DFT results

HSE06 predicts that O vacancy with 2 added F atoms near the amorphous SiO$_{2}$/amorphous InGaZnO$_{4}$ interface (5.6 Å from interface 1 on the amorphous SiO$_{2}$ side) (remark: one site in one model; a lower state of another sort isn't counted; the defect moves or rebonds away from this site; not checked against measurements) has a binding energy (positive if bound) relative to 2 separate atoms of interstitial F 3.8 Å into the amorphous SiO2 (Fermi level at the VBM of amorphous InGaZnO4) of 4.22 eV. r2SCAN+rVV10 gives the band of the antisymmetric Si-O stretch of OH bonded to Si (one mode per cell) on amorphous SiO2 with 2.1 OSiMe3 and 2.1 OH per nm² (1.5 nm² cell) (remark: not checked against measurements; one small patch, and a learned potential made the glass) an infrared intensity (per cell, field normal to the surface) of 4.8 km/mol.